[r2SCAN] MgMn3Fe3P4 in #187: mean Mg Bader volume = 5.2 Å³, mean Mn Bader volume = 9.8 Å³, mean Fe Bader volume = 11.3 Å³, mean P Bader volume = 16.5 Å³